Calculated properties

formula, space group, method, electronic DOS in a window of about ±0.2 eV centered on the Fermi energy [states/eV per atom]
Mg₆PtAg, "I4/mmm, No. 139", MN12-L, 0.292